Crystal  Space group  Case  Theory  Remark  Result
Re(0001) with 1.0×10¹⁴ cm⁻² F adsorbed on the terrace  -  etch step *ReF + *F → ReF2(g) (the Re is an adatom, and takes F from the terrace), 1.05 nm² slab cell  transition-state theory on r²SCAN+rVV10  not checked against measurements; a higher saddle may lie on the way; the products lie above the transition state  log10 of the first-order rate constant k (s⁻¹) for crossing the barrier at 25 °C 0.8; log10 of the first-order rate constant k (s⁻¹) for crossing the barrier at 250 °C 6.1; log10 of the first-order rate constant k (s⁻¹) for crossing the barrier at 600 °C 8.8
amorphous In-Ga oxide (In:Ga = 2:1)  -  O atom (bonded to 3 In; 3.61 Å from the defect) at an O vacancy holding one H (charge +1; as H on metal; the missing O was bonded to 1 In and 2 Ga; nearest metals Ga at 2.1 Å, Ga at 2.5 Å, In at 3.1 Å, Ga at 3.2 Å and Ga at 3.6 Å)  LAK on r²SCAN geometries  such values missed their lab check; a learned potential made the glass  NQCC C_Q for ¹⁷O 3.96 MHz
alpha-quartz SiO2  P3221  Zr on Si's site next to a vacancy of O, charge +1, spin 1/2, about C1 symmetry, nucleus: O with 2 Si at 1.59 to 1.65 Å, 1.59 Å from the atom with the most spin  PBEsol on HSE06 geometries  this charge is never the stable one  a_iso(¹⁷O) -57.8 MHz; ¹⁷O axial hyperfine parameter b with A∥ = a + 2b -12.0 MHz; e²qQ/h for ¹⁷O -4.90 MHz; net spin within the atom's Voronoi cell 0.079 electrons
a-In-Ga-O (cation ratio In:Ga = 1:2)  -  O atom (bonded to 2 In and 2 Ga; 2.51 Å from the defect) at an O vacancy (charge 0; the missing O was bonded to 1 In and 2 Ga; nearest metals Ga at 1.6 Å, Ga at 1.7 Å, In at 2.2 Å, In at 3.3 Å and Ga at 3.5 Å)  LAK on r²SCAN geometries  such values missed their lab check; a learned potential made the glass  NQCC C_Q for ¹⁷O 2.43 MHz
4H-SiC  P63mc  B on C's site next to interstitial H, 4H polytype, charge 0, Cs symmetry  PBEsol at r²SCAN's lattice  -  hydrogen–boron bond distance in the defect center 1.205 angstrom
zinc-blende AlP  F-43m  Cl on P's site, in the growth that favours it most, with chemical potentials relative to the elements of -2.37 eV for Cl and -1.49 eV for P  r²SCAN with HSE06 band edges  the defect may not keep this charge in a larger cell; not checked against measurements  formation energy at the VBM for charge state -1 5.96 eV
alpha-aluminum(III) oxide  -  Er_Al, dopant-favourable growth limit, (Δμ_Er, Δμ_Al) = (-8.33, -6.62) eV with respect to the elements  r²SCAN with HSE06 band edges + a polaron self-interaction correction  the guest's 4f shell is frozen; not checked against measurements  formation energy at the VBM for charge state +1 1.66 eV
Cd at the Σ7 symmetric tilt GB with (321) boundary plane and [-111] rotation axis in fcc Al  -  area per solute atom of 1.19 nm²  RPBE  the same calculation in r2SCAN missed its lab check  solute binding energy at the most stable site relative to a substitutional site in bulk Al, negative if bound -0.41 eV
reduced-density amorphous InGaZnO4 (ρ = 4.75 g cm⁻³)  -  O atom (bonded to 1 In and 2 Zn; 2.72 Å from the defect) at an O vacancy holding one H (charge +1; as H on metal; the missing O was bonded to 2 Ga and 1 Zn; nearest metals Zn at 2.0 Å, Ga at 2.5 Å, Ga at 3.3 Å, In at 3.6 Å and In at 3.7 Å)  r2SCAN  such values missed their lab check; a learned potential made the glass; includes a lasting rearrangement of the glass  NQCC C_Q for ¹⁷O 5.48 MHz; quadrupolar asymmetry 0.04
TiH(NH2)F(ads) → Ti(NH2)F(ads) + H(ads) on TiN(100) with mixed N/Ti termination  -  -  rev-vdW-DF2  this method missed its lab check  transition-state energy relative to the adsorbed reactant 1.17 eV
bare (111)-oriented iridium surface  -  surface Ir atom (bonded to 9 Ir, and to C and Co of the adsorbate; level with the adsorbate-free surface's top heavy atom) beside intact adsorbed CoCp(CO)2, adsorbed at an areal density of 0.98/nm²  r²SCAN+rVV10  partly dissociated, with a bond stretched by over 18%; at best metastable, as a reacted form is lower  length of the shortest iridium–iridium bond 2.67 angstrom; maximum Ir–Ir bond length 2.82 angstrom; Ir–C(ads) bond length 2.12 angstrom; Ir–Co(ads) bond length 2.50 angstrom
amorphous HfO2 with 6.7 OH per 100 Å² of surface  -  reaction O-H* + HfCp2Me2 → O-Hf(C5H5)2Me* + CH4 (HfCp2Me2 = bis(cyclopentadienyl)dimethylhafnium) at a full inhibitor layer of bis(dimethylamino)dimethylsilane (bound by SiMe2(NMe2)2 + H* → SiC4H12N* + C2H7N; 1.7 per nm²), 1.19 nm² supercell, gas pressure 10 Pa  transition-state theory on r²SCAN+rVV10  not checked against measurements; one patch of a glass that a learned potential made; with estimated vibrations  activation energy for reaction out of the adsorbed state from the Arrhenius equation at 250 °C 2.01 eV; log10 of the forward prefactor in s⁻¹ at 250 °C, with the adsorbed state as the initial state 11.3; log10 of the first-order rate constant for reaction of the adsorbed species, in s⁻¹, at 250 °C -8.1; log10 of the rate constant of the reverse reaction in s⁻¹ at 250 °C -8.2; base-10 logarithm of the reactive sticking coefficient, 250 °C -21.0